formula; space group; system; functional; remark; surface formation energy [J/m²]; measured
potassium hydrogen sulfide; P2_1/m; (100) surface, 8.4 Å thin film; DFT (PBEsol); -; 0.23; -
CuPt-ordered InGaP2; -; (11-20) surface, 4.0 Å thin film; MACE-MPA-0 (machine-learned potential); -; 0.51; -
beta-silicon nitride; -; (0001) surface, 7.3 Å thin film; SevenNet-0+D3(BJ) (machine-learned potential); -; 3.04; Si3N4 (phase not stated): mean surface energy 1.8 J/m² (powder, clean, not oxidised)
NaLaAg2Zn2; Cm; (010) surface, 9.3 Å thin film; DFT (PBEsol); -; 0.90; -
CdZnTe2; P3m1; (11-20) surface, 8.8 Å film; DFT (PBEsol); -; 0.23; -
Ru2GeSi; P2_1; (100) surface, 4.8 Å thin film; DFT (PBE); -; 1.65; -
FeNiB2; Pmc2_1; (010) surface, 3.9 Å thin film; DFT (PBE); doubtful; 2.63; -
TaNbSe8; P422; (100) surface, 17.7 Å thin film; DFT (PBEsol); -; 0.14; -
alpha-quartz silicon dioxide; P3_121; (0001) surface, 7.3 Å thin film; DFT (LDA); doubtful: it includes the strain energy of another functional's geometry; 2.48; SiO2 (quartz, P3121): mean surface energy 0.78 J/m² (powder)
IrNiSi2; Pmn2_1; (100) surface, 3.5 Å thin film; DFT (PBE); -; 1.79; -
atokite (Pd3Sn); -; (111) surface, 7.0 Å thin film; PET-MAD-S 1.6 (machine-learned potential); -; 1.29; -
NbAs; I41md; (100) surface, 6.9 Å film; DFT (PBE); -; 2.17; -
Ta2W2Mo3; C2/m; (110) surface, 13.1 Å thin film; DFT (r2SCAN); -; 3.44; -
TiAl2; I41/amd; (001) surface, 12.2 Å film; PET-OMAD-S (machine-learned potential); -; 1.69; -
beta-cobalt; -; (111) surface, 6.0 Å thin film; WC; doubtful: it includes the strain energy of another functional's geometry; 2.48; Co (Fm-3m): mean surface energy 1.95 J/m² (solid at melting point)
CaCdAsBr; P-6m2; (11-20) surface, 9.6 Å thin film; PET-OMAD-S (machine-learned potential); -; 0.11; -